Computed values

| Compound | Space group | Method | ΔHf [eV/atom] | observed |
|---|---|---|---|---|
| Fe4Ge2Si4Y3 | Cmmm | r2SCAN | -0.56 | - |
| FO4Sn2V | P21/c | r²SCAN+rVV10 | -2.19 | - |
| Al5AuSi4 | Cmcm | r2SCAN | 0.03 | - |
| Bi2O3 | P31c | PBEsol | -1.22 | Bi2O3 (P21/c): formation enthalpy -577 kJ/mol (298 K) |
| Bi2CoTe5 | C2/m | r²SCAN+rVV10 | -0.07 | - |
| B2Mg2Ni | P4/mbm | r2SCAN | 0.00 | - |
| Hf2Mo2N | P4/mmm | r2SCAN | -0.80 | - |
| CO7Ta2 | P21/c | r2SCAN | -2.58 | - |
| YScMnNiIr | P2/c | r2SCAN | -0.57 | - |
| C2N7Nb3Zr6 | R-3m | r2SCAN | -1.57 | - |
| SrLaIn4 | Imm2 | r2SCAN | -0.61 | - |
| Sr3WTe5 | I-4 | r2SCAN | -1.14 | - |